At the optB88-vdW//rev-vdW-DF2 level, the decomposition of SiCl2* to SiCl* + Cl* over silicon-terminated Mo3Si(110) with preadsorbed nitrogen (14.8 atoms/nm²) (periodic surface cell of 1.35 square nanometres) (remark: the same calculation in rev-vdW-DF2 missed its lab check on clean surfaces' barriers; the layer has a lower arrangement that the search missed; the surface itself rearranges; may include a further rebuilding of the surface; any barrier to entering the layer is left out) shows an E_a,app (from the gas-phase reactant) of -2.21 eV.
At the PBE0-D3(BJ) on r2SCAN+rVV10 geometries level, the reaction Si-CH3 + H2S → Si-SH + CH4 of one molecule with one Si-CH3 bond in OSG (SiCOH) with one methyl group per three Si atoms (modeled as Si30C10O55H30) (at one 1.84 Å Si–C linkage selected for a low-energy final state, target Si bonded to 3 O and 1 C, leaving C to 3 H and 1 Si, with Si–C–X angles of 110°, 111° and 112°) (remark: not checked against measurements; the glass is a bond-switching model) shows an initial-state energy (molecule next to the bond) referenced to the free gas and the bare glass of -0.48 eV.